First-principles data

Formula, Space group, Case, Method, Remark, Result
MoO(OH)* → MoO2* + H* on the Mo/Si-terminated (110) surface of tetragonal MoSi2, -, -, rev-vdW-DF2, this method missed its lab check, "forward barrier Ea,fwd, referenced to the adsorbed reactant 0.87 eV"
nickel vacancy at the aluminum-terminated (111) face of NiAl in the CsCl structure, -, "ideal cut, lowest-energy termination", r2SCAN + transition-state theory with r2SCAN vibrations, this method missed its lab check on pure metals' adatoms; this ideal face wouldn't be stable in equilibrium, "log10 of the defect diffusion coefficient in cm²/s at 300 °C -18.5; base-10 logarithm of the surface mass-transport coefficient δD in cm³ s⁻¹ at 100 °C, stoichiometric material -49.8; base-10 logarithm of the surface mass-transport coefficient δD in cm³ s⁻¹ at 300 °C, stoichiometric material -35.2; base-10 logarithm of the surface mass-transport coefficient δD in cm³ s⁻¹ at 400 °C, stoichiometric material -31.2"
hexagonal La2RhSi3, "P6/mmm, no. 191", r2SCAN structure, HSE, -, average Fermi velocity 5.21 ×10⁵ m/s
free-standing fluorite (Fm-3m) CeO2(111) slab with 5 cation layers, -, with 7 H2O taken up on each face per 51 Å² cell, r2SCAN+rVV10, not checked against measurements; some molecules are loosely bound and turn easily; sensitive to the arrangement of H; the k-mesh can miss a band edge, energy from the valence band maximum to the vacuum level (average of both surfaces) 5.95 eV; Eea averaged over the two sides 3.82 eV; computed bandgap energy (counting any surface states) 2.14 eV
CH3CNHCH3(ads) → CH3CNHCH2(ads) + H(ads) on Ni-terminated δ-Ni2Si(100) (axes b < a < c), -, -, harmonic transition-state theory on r2SCAN+rVV10//rev-vdW-DF2, the same calculation in rev-vdW-DF2 missed its lab check on barriers, "log10(kf/s⁻¹) at 200 °C 6.7; log10(kf/s⁻¹) at 300 °C 7.7; log10(kf/s⁻¹) at 400 °C 8.4; log10 of the reverse rate coefficient in s⁻¹ per surface site at 300 °C, for unit coverages of the reacting species 8.4"
reaction Sc(CH3NC(CH3)NCH2)* → Sc* + CH3NC(CH3)NCH2* on Al/Sc-terminated Al3Sc(111) precovered with 12.1 N per nm², -, 1.16 nm² cell, r2SCAN+rVV10//rev-vdW-DF2, "the same calculation in rev-vdW-DF2 missed its lab check on clean surfaces' barriers; the layer has a lower arrangement that the search missed; the surface itself rearranges; counts from the reactant's rearranged layer; the top may be too high, as its layer is in a higher form than the reactant's; may include a further rebuilding of the surface; only an estimate, as no saddle converged; it binds differently on the clean surface; the clean surface's value is doubtful", difference in gas-referenced transition-state energy between the covered and clean surfaces (covered − clean) -2.45 eV
Si (Fd-3m) with Sb on 1.85% of the Si sites (9.2×10²⁰ cm⁻³), -, "periodic array of neutral dopants, at the undoped r2SCAN lattice, no spin-orbit coupling", LAK on r2SCAN geometries, the same calculation in HSE06 missed its lab check, optical effective mass of the undoped host in the rigid-band approximation at the same electron concentration 0.380 m₀; unscreened plasma energy of the undoped host in the rigid-band approximation at the same electron concentration 1.83 eV
isolated neutral Ar–Cu atom pair, -, "lowest electronic state found, relative to the separate atoms", scalar-relativistic LDA, not checked against measurements, interaction energy at a separation of 1.1 Å 43.39 eV; interaction energy at a separation of 1.2 Å 27.59 eV; interaction energy at a separation of 1.3 Å 17.26 eV; interaction energy at a separation of 1.4 Å 10.59 eV; interaction energy at a separation of 1.5 Å 6.363 eV; interaction energy at a separation of 1.6 Å 3.731 eV
hydrolytic cleavage of the silicon–nitrogen bond of the SiCN model compound Si(CH2SiH3)(OH)2-NHSiH3 facilitated by aqueous H3PO4, -, "3 further explicit waters, etchant at 1 mol/L, associative path", LC-ωPBE-D3(BJ)/SMD//B3LYP-D4, this method missed its lab check; the change with temperature is unreliable; ωB97M-V's Si-N barriers are far below those from measured etch rates, log10 of the pseudo-first-order Eyring rate constant per bond in s⁻¹ at 80 °C and 1 mol/L etchant 4.8; log10 of the pseudo-first-order Eyring rate constant per bond in s⁻¹ at 160 °C and 1 mol/L etchant 4.3
Al(CH3)I* → Al(CH3)* + I* on the Al-terminated θ-CuAl2(001) surface, -, -, RPBE//rev-vdW-DF2, this method puts whole depositions too far uphill, "reaction energy relative to isolated adsorbed species, without coadsorbate interactions 0.22 eV"
Si0.5Ge0.5(100)-(2×1) slab with every dimer atom bonded to a single H, -, "etch step (*Si)2(*SiH)GeH + HF(g) → (*Si)2GeHF + *SiH2 (HF breaking the Ge-Si dimer bond), at a site where one Ge atom starts bonded to H at 1.54, Si at 2.40, Si at 2.41, Si at 2.44 Å, 1.22 nm² cell", r2SCAN+rVV10, one random arrangement of the alloy, ZPE correction to the activation energy from the adsorbed state -0.07 eV; ΔZPE of the transition state relative to the separated reactants -0.02 eV; ZPE correction to E_ads before reaction 0.04 eV; ΔZPE of reaction (separated reactants → product) 0.02 eV
gaseous TaH2⁺, -, "triplet, cation of: tantalum dihydride", r2SCAN-D4//ωB97X-D3(BJ), "the singlet is spin-contaminated, so the true gap is probably about twice this", singlet–triplet electronic energy gap (ES − ET) 0.20 eV
cubic BaHg, "Pm-3m, no. 221", r2SCAN structure, GGA-PBEsol, -, average Fermi velocity 7.12 ×10⁵ m/s
the gas-phase reaction HfI4 + Si(OH)(OSiH3)3 → Hf(OSi(OSiH3)3)I3 + HI, -, second reactant: a molecular model of a lone silanol; surface modeled: silica, r2SCAN-D4//ωB97X-D3(BJ), "not checked against measurements; another of the model's groups binds in the highest saddle, which may lie too low", 298 K activation enthalpy for the singlet channel measured from the separated-reactant asymptote -12.2 kJ mol⁻¹
hydrogen-covered silicon (001)-2×1 surface with a single subsurface carbon atom immediately under the reacting site, -, "reaction H(g) + H* → H2(g) (abstraction by a radical) at a surface Si atom, 2.36 nm² cell", r2SCAN+rVV10, this method missed its lab check on barriers; no saddle was found, "barrier height with respect to the start of the path 0.00 eV; energetic span of the reaction path, desorption included (largest rise from any state to a later one) 0.03 eV"
gaseous CFI3, -, name: fluorotriiodomethane, binary-encounter-Bethe (BEB) theory on Hartree-Fock orbitals with an ωB97M-V threshold, not checked against measurements, ⟨σ_ion v⟩ for Maxwellian electrons at kT_e = 2 eV 7.9e-16 m³/s; ⟨σ_ion v⟩ for Maxwellian electrons at kT_e = 3 eV 5.8e-15 m³/s; ⟨σ_ion v⟩ for Maxwellian electrons at kT_e = 5 eV 3.3e-14 m³/s; ⟨σ_ion v⟩ for Maxwellian electrons at kT_e = 10 eV 1.5e-13 m³/s